r²SCAN predicts that an O atom (bonded to 3 In; 3.00 Å from the defect) at an O vacancy (charge +2; the missing O was bonded to 2 In, 1 Ga and 1 Zn; nearest metals In at 2.1 Å, Zn at 2.4 Å, Ga at 2.4 Å, In at 2.7 Å and In at 3.5 Å) in In-Ga-Zn oxide (amorphous, 2:1:1 metal atomic ratio) (remark: such values missed their lab check; a learned potential made the glass; the structure isn't a minimum in HSE06) has a C_Q(¹⁷O) of 4.68 MHz and a quadrupolar asymmetry parameter ηQ of 0.24.
DD-PBE0 on HSE06 geometries predicts that a Zr vacancy in zircon (O4SiZr) (charge -3, spin 1/2, about Cs symmetry, nucleus: Si with 4 O at 1.58 to 1.66 Å, 3.24 Å from the atom with the most spin) (remark: this charge is never the stable one; the state is in doubt) has a ∫(ρ↑ − ρ↓) dV over the atom's Voronoi cell of 0.000 electrons.
HSE06 + Boltzmann transport with a constant mean free path predicts that CoGe3La (No. 107) (structure optimized with r2SCAN) (remark: not checked against measurements) has a three-axis average of the transverse orbital MR at a field-mean free path product of 100 T nm of 0.69 %, a three-axis average of the transverse orbital MR at a field-mean free path product of 1000 T nm of 31 %, an orbital Δρ/ρ (B ∥ I, three-axis average, Bℓ = 100 T nm) of 0.24 % and an orbital Δρ/ρ (B ∥ I, three-axis average, Bℓ = 1000 T nm) of 8.4 %.
r2SCAN on HSE06 geometries predicts that Al incorporated on the Si sublattice next to interstitial H in β-N4Si3 (charge -1, spin 1/2, about Cs symmetry, nucleus: Si with 4 N at 1.73 to 1.74 Å, 2.71 Å from the atom with the most spin) (remark: this charge is never the stable one; the isotropic part lacks core polarization) has an isotropic hyperfine interaction with the ²⁹Si nucleus of -2.30 MHz and an axial component b of the ²⁹Si hyperfine tensor (A∥ = a + 2b) of -0.46 MHz.
r2SCAN + one-dimensional multiphonon theory with HSE06 coupling gives a La vacancy in hexagonal La2O3 (total magnetic moment 0 μB for q = -1 and 1 μB for q = -2, metastable configuration at q = -2) (remark: one charge is never the lowest (negative U); the carrier changes its orbital on the way; one vibration describes it poorly; the host also self-traps holes; from an extrapolated curve; other routes probably dominate; near or past the s-wave limit, so it only shows fast capture; such values missed their lab check badly, and real capture can be far faster) a direct nonradiative multiphonon hole capture cross section at T = 300 K, initial charge state -2 of 1.9e-16 cm².
r2SCAN+rVV10 gives TiO2 in the rutile structure with Al on 2 of the Ti sites and 1 O site left vacant in 16 formula units (most stable candidate in the search, (100) layer of P1 symmetry locked in plane to the RuO2 lattice, rutile prototype axes) (remark: not checked against measurements; the rutile cell can't hold a distortion that may lower it; undoped rutile TiO2 comes out much too soft; includes local shifts around the defects) an avg. Ti polar shift ∥ a of 0.042 Å, a mean polar displacement Δ_Ti along b of 0.041 Å and a mean polar displacement Δ_Ti along c of 0.105 Å.
r2SCAN+rVV10//rev-vdW-DF2 predicts that Co(0001) with adsorbed CH2CNHCH (remark: the same calculation in rev-vdW-DF2 missed its lab check) has a formation energy taking CH4(g), NH3(g) and H2(g) as reference states of 4.18 eV.
GGA-PBEsol gives BiPtTe (No. 198) (structure optimized with r2SCAN) (remark: without dispersion, so weakly bound layers or chains may lie too far apart) an areal ballistic conductance for transport normal to the (001) plane of 0.407 ×10¹⁵ S/m², an areal ballistic conductance for transport normal to the (110) plane of 0.380 ×10¹⁵ S/m² and an areal ballistic conductance for transport normal to the (111) plane of 0.383 ×10¹⁵ S/m².
r²SCAN gives tetragonal (P42/nmc) ZrO2 with Gd on 6.25% of the cation sites and compensating vacancies on 1.56% of the O sites (clamped to the polar phase's (111) plane at +3% biaxial strain, in its own lowest orientation, one quasi-random Zr30Gd2O63 cell) (remark: the same calculation in r2SCAN+rVV10 missed its lab check; the tetragonal cell is distorted, and is tetragonal only on average) a total energy referenced to the monoclinic film of 14.8 meV per formula unit.
RPBE//r2SCAN+rVV10 gives the reaction H* + H* → H2(g) (recombinative desorption) at the two atoms of one dimer (Si-H and Si-H) on Si0.25Ge0.75(001)-2×1:H (lateral cell area of 2.51 nm²) (remark: not checked against measurements; one random arrangement of the alloy) a reaction energy with products at infinite separation of 1.74 eV, a ΔEr to the adsorbed product state, prior to desorption of 1.75 eV and a desorption energy of the gas-phase product of -0.01 eV.
PBEsol + Boltzmann transport with a constant mean free path gives LaSn (No. 63) (relaxed using the r2SCAN functional, c the shortest axis and b the longest) (remark: the same calculation in r2SCAN missed its lab check; so anisotropic that a polycrystal's value can lie far from the mean) an apparent charge-carrier density from the modulus of the mean Hall constant at 295 K of 2.60 ×10²² cm⁻³ and a Hall mobility at 295 K normalized to a 1 nm mean free path of 1.06 cm2/V·s.
harmonic transition-state theory on rev-vdW-DF2 gives the surface reaction SiHF3_ads → SiHF2_ads + F_ads on NiSi(010) terminated by both Ni and Si atoms (axis convention b < a < c) (remark: this method missed its lab check on barriers; the saddle has no imaginary mode on a rigid slab) a log10 k_fwd (s⁻¹) at 200 °C of 10.1, a log10 k_fwd (s⁻¹) at 300 °C of 10.4, a log10 k_fwd (s⁻¹) at 400 °C of 10.7, a log10 of the reverse reaction rate per site in s⁻¹ at unit coverages and 300 °C of 5.6 and a reactive sticking coefficient at 300 °C (log10) of -2.3.